Simulation summary

Mn2PCl (space group R3m) / r²SCAN / highest spin moment of any atom: 4.059 μB
GeSiO4 (space group F-43m, no. 216) / SCAN / enthalpy of formation: -2.35 eV/atom
YMnS3 (space group P6_3/mmc, no. 194) / PBE (remark: doubtful) / average DOS within approximately ±0.2 eV of the Fermi level: 0.154 states/eV per atom / spin polarisation in the vicinity of the Fermi level: 81.23 % / highest spin moment of any atom: 3.518 μB
GaB2N2P (space group Amm2, no. 38) / r²SCAN+rVV10 / atomic volume: 13.0 Å^3/atom
Ag2PdSn (space group Pmm2, no. 25) / PBE / atomic volume: 18.2 Å^3/atom
ZrTa2C3 (space group C2/c, no. 15) / PBE / atomic volume: 11.7 Å^3/atom
HfZrSiTa (space group Pm, no. 6) / r²SCAN+rVV10 / average DOS within approximately ±0.2 eV of the Fermi level: 0.842 states/eV per atom
PbCuSe2 (space group P4/mmm, no. 123) / MACE-MPA-0 (machine-learned potential) / enthalpy of formation: -0.08 eV/atom